DFT results

Cs2AgCuBr6 (space group I4/mmm), (100) surface, 3.7 Å film by DFT-r2SCAN → E_vac − E_CBM 5.8 eV
tetragonal ScCrO4 (110) (space group I4_1/amd), 4.8 Å film by DFT-HSE06 → E_vac − E_CBM 4.9 eV